Calculated properties

| formula | system | method | remark | result |
|---|---|---|---|---|
| a-As–Se (48 at.% As and 52 at.% Se) | - | r2SCAN+rVV10 | a learned potential made the glass; its conductivities tend to be high | Cahill-Pohl minimum thermal conductivity at 300 K 0.27 W/(m K); Cahill-Pohl minimum thermal conductivity at high temperature 0.27 W/(m K); longitudinal speed of sound 2.24 km/s; transverse speed of sound 1.16 km/s |
| amorphous Al63P30Si7 oxide | - | r2SCAN+rVV10 | a learned potential made the glass; this method failed its lab check; its conductivities tend to be low | Allen-Feldman thermal conductivity (600 K) 1.25 W/(m K) |
| amorphous silicon calcium oxynitride (Si<sub>0.95</sub>Ca<sub>0.05</sub>O<sub>0.743</sub>N<sub>0.805</sub>) | - | r2SCAN+rVV10 | a learned potential made the glass; this method failed its lab check; its conductivities tend to be low | Allen-Feldman thermal conductivity (600 K) 1.45 W/(m K) |
| a-Ta<sub>0.35</sub>La<sub>0.34</sub>Hf<sub>0.31</sub>O<sub>x</sub> | - | r2SCAN+rVV10 | a learned potential made the glass | electronic dielectric constant 4.22; static dielectric constant 20.7 |
| amorphous Si67Ti20Li13 oxide | - | r2SCAN+rVV10 | a learned potential made the glass | density 2.49 g/cm³ |
| amorphous Hf–Lu–Si–O–N (22.5 at.% Hf, 16.4 at.% Lu, 2 at.% Si, 29.5 at.% O and 29.5 at.% N) | - | r2SCAN+rVV10 | a learned potential made the glass | harmonic heat capacity (500 K) 0.285 J/(g K); harmonic heat capacity (600 K) 0.294 J/(g K) |
| Zr–Ta–Cu metallic glass (71 at.% Zr, 19 at.% Ta and 10 at.% Cu) | - | r²SCAN | a learned potential made the glass; some cells are partly ordered; this method failed its lab check | total thermal conductivity (100 K) 2.11 W/(m K); total thermal conductivity (150 K) 2.99 W/(m K); total thermal conductivity (200 K) 3.85 W/(m K); total thermal conductivity (250 K) 4.70 W/(m K); total thermal conductivity (400 K) 7.28 W/(m K); total thermal conductivity (500 K) 9.03 W/(m K) |
| W–Ni–Si–P metallic glass (40 at.% W, 25 at.% Ni, 10 at.% Si and 25 at.% P) | - | r²SCAN | a learned potential made the glass | density 12.0 g/cm³ |
| amorphous zirconium-oxygen (33.3 at.% Zr and 66.7 at.% O) | lead replacing zirconium, ⟨…⟩ over sites | HSE06 | this method missed its lab check; a learned potential made the glass; only 1 of 6 sites gave a value | vertical level above valence band (charge 0 to +1) -0.14 eV; vertical level below conduction band (charge 0 to +1) 5.42 eV |
| amorphous silicon calcium boron yttrium oxynitride (Si<sub>0.53</sub>Ca<sub>0.23</sub>B<sub>0.16</sub>Y<sub>0.08</sub>O<sub>0.842</sub>N<sub>0.538</sub>) | - | r2SCAN+rVV10 | a learned potential made the glass | mean Born charge (B) 1.93 e; mean Born charge (Ca) 2.43 e; mean Born charge (N) -2.21 e; mean Born charge (O) -1.94 e; mean Born charge (Si) 3.13 e; mean Born charge (Y) 3.60 e |
| amorphous W50B38Nb12 | - | r²SCAN | a learned potential made the glass; this method failed its lab check | total thermal conductivity (100 K) 1.81 W/(m K); total thermal conductivity (150 K) 2.56 W/(m K); total thermal conductivity (200 K) 3.30 W/(m K); total thermal conductivity (250 K) 4.04 W/(m K); total thermal conductivity (400 K) 6.25 W/(m K); total thermal conductivity (500 K) 7.74 W/(m K) |
| amorphous lanthanum-silicon-oxygen (18.2 at.% La, 18.2 at.% Si and 63.6 at.% O) | platinum replacing silicon, ⟨…⟩ over sites | r²SCAN | the same calculation in HSE06 failed its lab check; a learned potential made the glass | transition level above valence band (-2/-4) 3.03 eV |
| amorphous Zr36Ti27Hf22Y15 oxide | - | r2SCAN+rVV10 | a learned potential made the glass | Cahill-Pohl minimum thermal conductivity at 300 K 1.0 W/(m K); Cahill-Pohl minimum thermal conductivity at high temperature 1.2 W/(m K); longitudinal speed of sound 5.56 km/s; transverse speed of sound 2.89 km/s |
| a-Ge–Te–S (18 at.% Ge, 52 at.% Te and 30 at.% S) | - | r2SCAN+rVV10 | a learned potential made the glass; the alloy has partly unmixed; this method failed its lab check; its conductivities tend to be low | Allen-Feldman thermal conductivity at 300 K 0.133 W/(m K); thermal diffusivity at 300 K 0.110 mm²/s |
| a-In<sub>0.4</sub>Sn<sub>0.34</sub>Si<sub>0.26</sub>O<sub>x</sub> | - | r2SCAN+rVV10 | a learned potential made the glass; this method failed its lab check; its conductivities tend to be low | Allen-Feldman thermal conductivity (100 K) 0.390 W/(m K); Allen-Feldman thermal conductivity (150 K) 0.507 W/(m K); Allen-Feldman thermal conductivity (200 K) 0.585 W/(m K); Allen-Feldman thermal conductivity (250 K) 0.638 W/(m K); Allen-Feldman thermal conductivity (400 K) 0.724 W/(m K); Allen-Feldman thermal conductivity (500 K) 0.751 W/(m K) |
| a-Ge–Te–Se (22 at.% Ge, 55 at.% Te and 23 at.% Se) | - | r2SCAN+rVV10 | a learned potential made the glass | static dielectric constant 23.5 |
| a-Ta<sub>0.75</sub>Hf<sub>0.19</sub>La<sub>0.06</sub>O<sub>x</sub> | - | r²SCAN | a learned potential made the glass | static dielectric constant 18.649 |
| a-Si<sub>0.62</sub>Ca<sub>0.23</sub>B<sub>0.15</sub>O<sub>x</sub> | - | r²SCAN | a learned potential made the glass | static dielectric constant 5.916 |
| a-As–Se–S (5 at.% As, 10 at.% Se and 85 at.% S) | - | r2SCAN+rVV10 | a learned potential made the glass | harmonic heat capacity (100 K) 0.347 J/(g K); harmonic heat capacity (150 K) 0.440 J/(g K); harmonic heat capacity (200 K) 0.501 J/(g K); harmonic heat capacity (250 K) 0.541 J/(g K); harmonic heat capacity (300 K) 0.566 J/(g K); harmonic heat capacity (400 K) 0.596 J/(g K) |
| amorphous Ta61Si8Te31 oxide | - | r2SCAN with HSE06's shift | a learned potential made the glass | computed Tauc gap 4.161 eV; refractive index at 633 nm 2.044 |
| amorphous barium-titanium-oxygen (20 at.% Ba, 20 at.% Ti and 60 at.% O) | - | r2SCAN+rVV10 | a learned potential made the glass | harmonic heat capacity (100 K) 0.212 J/(g K); harmonic heat capacity (150 K) 0.291 J/(g K); harmonic heat capacity (200 K) 0.348 J/(g K); harmonic heat capacity (250 K) 0.390 J/(g K); harmonic heat capacity (300 K) 0.421 J/(g K); harmonic heat capacity (400 K) 0.460 J/(g K) |
| a-Al<sub>0.61</sub>Hf<sub>0.18</sub>Si<sub>0.14</sub>Zr<sub>0.07</sub>O<sub>x</sub> | - | r2SCAN+rVV10 | a learned potential made the glass; this method failed its lab check; its conductivities tend to be low | Allen-Feldman thermal conductivity at 300 K 1.05 W/(m K); thermal diffusivity at 300 K 0.428 mm²/s |
| amorphous Si39Se61 | - | r2SCAN with HSE06's shift | a learned potential made the glass; this method failed a lab check: Tauc gap, between like materials | computed Tauc gap 2.552 eV |
| Ni–Ta–Si metallic glass (61 at.% Ni, 6 at.% Ta and 33 at.% Si) | - | r²SCAN | a learned potential made the glass; some cells are partly ordered | harmonic heat capacity (500 K) 0.427 J/(g K); harmonic heat capacity (600 K) 0.433 J/(g K) |
| a-Sb–S (51 at.% Sb and 49 at.% S) | - | r2SCAN with HSE06's shift | a learned potential made the glass; this method failed a lab check: Tauc gap, between like materials | computed Tauc gap 1.053 eV |
| amorphous In34Mg30Zn25Ga11 oxide | - | r2SCAN+rVV10 | a learned potential made the glass | mean Born charge (Ga) 2.82 e; mean Born charge (In) 3.11 e; mean Born charge (Mg) 2.03 e; mean Born charge (O) -2.03 e; mean Born charge (Zn) 2.06 e |
| a-Si<sub>0.6</sub>La<sub>0.24</sub>B<sub>0.16</sub>O<sub>x</sub> | - | r2SCAN+rVV10 | a learned potential made the glass | harmonic heat capacity (100 K) 0.226 J/(g K); harmonic heat capacity (150 K) 0.331 J/(g K); harmonic heat capacity (200 K) 0.416 J/(g K); harmonic heat capacity (250 K) 0.487 J/(g K); harmonic heat capacity (300 K) 0.546 J/(g K); harmonic heat capacity (400 K) 0.635 J/(g K) |
| a-Sn–Se (15 at.% Sn and 85 at.% Se) | - | r2SCAN+rVV10 | a learned potential made the glass | electronic dielectric constant 7.29; static dielectric constant 9.76 |
| amorphous tin gallium indium oxide (Ga/(Sn+Ga+In) = 0.34, In/(Sn+Ga+In) = 0.2) | - | r2SCAN+rVV10 | a learned potential made the glass | electronic dielectric constant 4.18; static dielectric constant 15.2 |
| a-Ge–Te (28 at.% Ge and 72 at.% Te) | - | a learned potential | - | density 5.320 g/cm³; number density 28.551 atoms/nm³; mean coordination 2.709 |
| amorphous silicon magnesium oxynitride (Si<sub>0.91</sub>Mg<sub>0.09</sub>O<sub>0.244</sub>N<sub>1.111</sub>) | - | r2SCAN+rVV10 | a learned potential made the glass | mean Born charge (Mg) 2.13 e; mean Born charge (N) -2.39 e; mean Born charge (O) -2.01 e; mean Born charge (Si) 3.23 e |
| Fe–Si–B metallic glass (76 at.% Fe, 11 at.% Si and 13 at.% B) | - | r²SCAN | a learned potential made the glass | density 7.071 g/cm³; mean coordination 12.19; mean bond length 2.507 Å; formation energy -0.020 eV/atom |